At the DFT (r2SCAN) level, YSm$_2$LiTe$_5$ (space group Cmc2$_1$) shows a mass per unit volume of 6.00 g cm⁻³ and a ΔE vs. competing phases of 25 meV/atom.
At the r²SCANh level, RhLiS$_2$ (space group P$\bar{3}$m1) shows a magnetic moment of 0.00 μ_B/atom.
At the r²SCAN+rVV10 level, InZnMgCuSe$_4$ (110) (space group I$\bar{4}$) shows a surface energy of 0.57 J m-2.
According to DFT (r2SCAN), HgCeRbO$_3$ (space group Amm2) (remark: the magnetic order is undecided) has a largest atomic magnetic moment of 0.10 μ_B, a magnetization of 0.00 T and an absolute value of the spin polarization at E$_F$ of 1 %.